First-principles data

Formula, Space group, Functional, Result
tetragonal BeCu2GeS4, "I-4, No. 82", DFT (PBEsol), median energy of the optical transitions 4.492 eV
monoclinic Cd4La3Zn2, "C2/m, No. 12", vdW-DF3-opt1, density of states within about 0.2 eV of the Fermi level 0.757 states/eV per atom